r²SCAN run on low-density amorphous InGaZnO₄ (5.53 g/cm³), O atom (of those within 4 Å) whose 1s level changes most at an O vacancy (charge 0) (remark: such values missed their lab check; a learned potential made the glass; some sites may ionize in a larger cell; some sites include a lasting rearrangement of the glass) finished: average absolute ¹⁷O quadrupole coupling constant C_Q for the 4 sites where O is bonded to 1 In and 2 Ga = 5.35 MHz, size of the quadrupole coupling C_Q of ¹⁷O (mean over the 7 sites where it's bonded to 1 In, 1 Ga and 1 Zn) = 4.30 MHz